DFT results

compound & case & theory & remark & ΔBE(Al 2p3/2) vs. the substrate peak [eV] & initial-state contribution to the Al 2p3/2 core-level shift relative to the substrate peak [eV] & final-state relaxation term in BE(Al 2p3/2) − BE(substrate Al 2p3/2) [eV] \\
\hline
F-terminated amorphous Al$_{2}$O$_{3}$ (7.2 F nm⁻²) & surface Al atom (bonded to F and 3 O, and to F of the adsorbate; 1.3 Å below the adsorbate-free surface's top heavy atom) beside reacted XeF2 (split into Xe (with no bond to the surface) and 2 × F (on Al)), coverage = 0.90/nm2 & r2SCAN ΔSCF on r2SCAN+rVV10 geometries & its lab check passed, but had no case like this; one small patch, and a learned potential made the glass; the surface is metastable, as it has a lower form; other products may be lower & 0.39 & -0.05 & 0.44 \\